Simulation summary

La2Ni3Ga2 (space group P21/m, no. 11), neutral nickel-on-gallium antisite, 28-atom supercell, elemental reference states; MACE-MPA-0 (machine-learned potential); defect formation energy: 0.91 eV
LaZn4 (space group Cmcm, no. 63), neutral lanthanum vacancy, supercell size: 30 atoms, chemical potential limit: Zn-rich; DFT-HSE06 (remark: doubtful: it includes the strain energy of another functional's geometry); defect formation energy: 2.15 eV
Ga4N3P (space group Pmn21, no. 31), neutral interstitial lithium, 32-atom supercell, elemental reference states; N12 (remark: doubtful: it includes the strain energy of another functional's geometry); defect formation energy: 1.62 eV
MgCoCrS4 (space group Imma, no. 74), neutral sulfur vacancy (next to 2 Co, 1 Cr and 1 Mg), 28-atom supercell, elemental reference states; PET-OMat-S (machine-learned potential); defect formation energy: 2.53 eV